Simulation summary

At the DFT (PBE) level, cubic HgTe(100) (space group F-43m) (differently terminated) shows a surface energy γ of 0.71 J/m².

At the PET-MAD corrected by r2SCAN+U, by classical dynamics level, LaNiF7 (space group P21) (element: F, temperature: 800, vacancies: 0) (remark: an upper limit) shows a log10 tracer self-diffusion coefficient of fluorine at 800 K with no defects introduced (DFT-corrected force-field MD, value or upper bound) of -7.59 cm²/s and a log F-ion conductivity (or upper bound) of the defect-free crystal at 800 K of -2.49 log₁₀ of S/cm.

According to r2SCAN+D4, hexagonal YHS (space group P-6m2) has an enthalpy of formation of -1.82 eV per atom.

According to r2SCAN+rVV10, cubic CsPbBr3 has a theoretical energy band gap of 1.91 eV.

According to DFT (r2SCAN), B2 YMg (space group Pm-3m) has a net magnetic moment μ of 0.00 Bohr magnetons per atom.

According to hybrid DFT (HSE06), tetragonal NaNdTiO4 (space group P4/nmm) (remark: 4f levels left out) has a theoretical energy band gap of 4.27 eV.

According to DFT (r2SCAN), orthorhombic ThScGe4(013) (space group Amm2) has a surface energy γ of 1.04 J/m².

At the DD-r2SCANH with spin-orbit coupling level, rhombohedral CuBe2O2F (space group R-3m) shows a theoretical energy band gap of 4.29 eV.